Calculated properties

| crystal | space group | functional | remark | net magnetic moment μ [Bohr magnetons per atom] | observed |
|---|---|---|---|---|---|
| CoNi$_{2}$AuIn$_{2}$ | P$\bar{4}$m2 | DFT-PBEsol | not the ground state | 0.23 | - |
| Fe6AlSi | R-3m | DFT (LDA) | - | 1.37 | Fe3Al0.5Si0.5 (alloy, Fm-3m): saturation moment per atom = 1.18 μB (spontaneous magnetisation at 300 K, vibrating sample magnetometer) |